Simulation summary

At the r2SCAN+rVV10 level, Li₂CaPuCl₈ (space group P-1) shows a cell volume per atom of 26.0 Å³/atom.
At the r2SCAN+rVV10 level, La6CBi2N (space group Fm-3m) shows a per-atom electron population of the occupied La(5d) states of 2.0, a La 5d-band center vs. EF (occupied states) of -2.09 eV, a per-atom electron population of the occupied La(4f) states of 0.2, a La 4f-band center vs. EF (occupied states) of -1.76 eV, a per-atom electron population of the occupied C(2p) states of 3.0 and a C 2p-band center vs. EF (occupied states) of -1.92 eV.
At the r2SCAN level, Pd5GaAs (space group P4/mmm) shows a theoretical bandgap of 0.00 eV.
At the r2SCAN shifted to the HSE06 gap level, RaHfF₆ (space group R-3m) shows a refractive index for 589 nm light polarised normal to the c axis of 1.53 and a refractive index for 589 nm light polarised parallel to the c-axis of 1.56.
At the r2SCAN level, AgSnAsS₄ (space group Imma) shows a zz component of the Ag electric-field-gradient tensor in its principal axis system of -0.43 ×10²¹ V/m², an EFG asymmetry parameter η at the Ag site of 0.67, a zz component of the Sn electric-field-gradient tensor in its principal axis system of -4.83 ×10²¹ V/m², an EFG asymmetry parameter η at the Sn site of 0.42, a zz component of the As electric-field-gradient tensor in its principal axis system of 1.04 ×10²¹ V/m² and an EFG asymmetry parameter η at the As site of 0.40.
At the r2SCAN level, TiTa₃Ru₄ (space group Pmmm) shows a mass density of 13.4 g cm⁻³.
According to r2SCAN, La₂Ni₃CuSn₄ (space group P-4m2) has a per-atom electron population of the occupied La(5d) states of 2.2, a La 5d-band center vs. EF (occupied states) of -2.35 eV, a per-atom electron population of the occupied La(4f) states of 0.2, a La 4f-band center vs. EF (occupied states) of -1.58 eV, a per-atom electron population of the occupied Ni(3d) states of 8.9 and a Ni 3d-band center vs. EF (occupied states) of -1.73 eV.
According to r2SCAN, Ba₆Au₅Sn (space group Immm) has a per-atom electron population of the occupied Ba(5p) states of 6.0, a Ba 5p-band center vs. EF (occupied states) of -14.26 eV, a per-atom electron population of the occupied Au(5d) states of 9.9, an Au 5d-band center vs. EF (occupied states) of -4.44 eV, a per-atom electron population of the occupied Sn(5s) states of 1.7 and a Sn 5s-band center vs. EF (occupied states) of -6.69 eV.
According to r2SCAN, KLiTmF₅ (space group P2₁/c) has a shear modulus G of 30.7 GPa, an elastic modulus of 78.9 GPa, a Poisson's ratio of 0.28, a mass density of 4.92 g cm⁻³, a B of 59.4 GPa and a universal anisotropy index A^U of 0.30.
According to r2SCAN+rVV10, C₄H₁₀CaN₂O₅ (space group P-1) has a conduction-band effective mass of 4.00 mₑ.
According to r2SCAN, Au₇Bi₂ (space group R-3m) has an abs. cross section per particle volume (small sphere in water, 400–700 nm) of 15 μm²/μm³ and an abs. cross section per particle volume (small sphere in water, 700–1350 nm) of 3.8 μm²/μm³.
According to r2SCAN, YIn₂ (space group P6/mmm) has a real dielectric function ε1(633 nm) of 2.2 and an imaginary permittivity ε″ at 633 nm of 25.